DFT results

Crystal & Space group & Theory & Bulk modulus [GPa] \\
\hline
CsAg3Hg2SnAs4Te2Se10 & No. 1 & r2SCAN+rVV10 & 26 \\
Sc2NiAl & No. 123 & r2SCAN & 94 \\